1. wurtzite AlN [P63mc], Co on Al's site, charge +1, spin 5/2, about C3v symmetry, nucleus: Al with 4 N at 1.88 to 1.92 Å, 3.1 Å from the atom with the most spin, mean of 3 alike: hybrid DFT (HSE06) ²⁷Al quadrupolar coupling constant 4.24 MHz, EFG asymmetry parameter η 0.48, integrated spin magnetization in the atom's Voronoi volume 0.010 electrons, atomic p spin population ρ_p (PAW sphere) 0.004 electrons, d-projected spin magnetization within the atom's PAW sphere 0.004 electrons
2. α-aluminum(III) oxide [R-3c, no. 167], La(Al)-Y(Al) pair, charge +1, spin 1/2, about C1 symmetry, nucleus: Al with 6 O at 1.84 to 1.97 Å, 1.87 Å from the atom with the most spin: DD-PBE0 on HSE06 geometries ²⁷Al quadrupolar coupling constant 2.20 MHz, integrated spin magnetization in the atom's Voronoi volume -0.005 electrons